hexagonal mercury oxide (under biaxial strain of +1.5% in the (11-20) plane) was studied in rVV10, where its energy relative to the unstrained cell equals 1.512 meV/atom and its mean in-plane stress, positive in tension equals 0.976 GPa.
Within r2SCAN+D4, SrCu<sub>2</sub>O<sub>2</sub> (space group I4<sub>1</sub>/amd) (uniaxial [001] strain of +1%) is found to have an energy relative to the unstrained cell of 0.630 meV/atom and a uniaxial stress, positive in tension of 1.397 GPa.
Within r2SCAN, Be2PN3 (space group Cmc21) (+1.5% uniaxial strain along [001]) is found to have an energy relative to the unstrained cell of 3.057 meV/atom and a uniaxial stress, positive in tension of 8.287 GPa.
ZrGeO4 (space group Cmmm) (-0.75% biaxial strain in the (010) plane) was studied in mBEEF, where its energy relative to the unstrained cell equals 4.044 meV/atom and its mean in-plane stress, positive in tension equals -5.235 GPa.
CdZn<sub>3</sub>Se<sub>2</sub>Te<sub>2</sub> (space group Pm) (under biaxial strain of -2.4% in the (010) plane) was studied in PBEsol, where its energy relative to the unstrained cell equals 9.282 meV/atom and its mean in-plane stress, positive in tension equals -2.344 GPa.
h-boron nitride (uniaxial [1-100] strain of +2.4%) was studied in LDA, where its energy relative to the unstrained cell equals 13.29 meV/atom and its uniaxial stress, positive in tension equals 20.81 GPa.
Within MACE-MPA-0+D3(BJ) (machine-learned potential), ZrTiPt<sub>2</sub>Si<sub>2</sub> (space group P-4m2) (under biaxial strain of -1.6% in the (100) plane) is found to have an energy relative to the unstrained cell of 8.204 meV/atom and a mean in-plane stress, positive in tension of -4.767 GPa.
Within r2SCAN, Mg<sub>2</sub>Zn<sub>3</sub>Te<sub>5</sub> (space group I-4m2) (uniaxial [110] strain of +0.75%) is found to have an energy relative to the unstrained cell of 0.181 meV/atom and a uniaxial stress, positive in tension of 0.254 GPa.
2H-carborundum (uniaxial [1-100] strain of -0.8%) was studied in PBEsol, where its energy relative to the unstrained cell equals 1.048 meV/atom and its uniaxial stress, positive in tension equals -3.840 GPa.
Within LDA, 1T-platinum(IV) sulfide (shear strain of +2.25% between the [1-100] and [0001] directions) (remark: doubtful: it relaxed to a cell whose proportions differ from the given one's by over 8%) is found to have an energy relative to the unstrained cell of 1.415 meV/atom and a shear stress of 1.197 GPa.
Within PET-OMAD-S+D3(BJ) (machine-learned potential), Li<sub>6</sub>S<sub>2</sub>Se (space group I4/mmm) (under biaxial strain of +0.75% in the (001) plane) is found to have an energy relative to the unstrained cell of 0.492 meV/atom and a mean in-plane stress, positive in tension of 0.691 GPa.
Ba<sub>4</sub>PoTe<sub>3</sub> (space group Pm-3m) (under biaxial strain of +0.8% in the (001) plane) was studied in PBEsol, where its energy relative to the unstrained cell equals 1.362 meV/atom and its mean in-plane stress, positive in tension equals 0.628 GPa.
Within OFR2, rutile SnO2 (space group P42/mnm) (+1.5% biaxial strain in the (100) plane) is found to have an energy relative to the unstrained cell of 4.324 meV/atom and a mean in-plane stress, positive in tension of 3.795 GPa.
Within PET-OMat-S (machine-learned potential), BaSrTe2 (space group P4/mmm) (-1% uniaxial strain along [001]) is found to have an energy relative to the unstrained cell of 0.933 meV/atom and a uniaxial stress, positive in tension of -0.729 GPa.
TiCu<sub>2</sub>Al (space group Fm-3m) (uniaxial [110] strain of +3%) was studied in EAM (force field), where its energy relative to the unstrained cell equals -1.048 meV/atom and its uniaxial stress, positive in tension equals 0.003 GPa.
Rb2PdHg2Cl8 (space group C2/m) (+2.25% shear strain between [010] and [001]) was studied in PET-MAD-S 1.6 (machine-learned potential), where its energy relative to the unstrained cell equals 0.189 meV/atom and its shear stress equals 0.091 GPa.